First-principles data

## (110) surface of tantalum carrying 3.3 Cl per nm² on the terrace, etch step *TaOCl + *Cl → TaOCl2(g) (the Ta is an adatom, and takes Cl from the terrace), in-plane supercell area: 1.23 nm2
r²SCAN+rVV10 results
tantalum-chlorine distance in the transition-state geometry, for the bond that forms: 2.76 angstrom
Ta-Cl interatomic distance at the saddle point, shorter of two bonds the reaction breaks: 3.40 angstrom
r‡(Ta-Cl), longer of two cleaved bonds: 4.75 angstrom
lower bound on the magnitude of the transition-state imaginary frequency: 76 cm⁻¹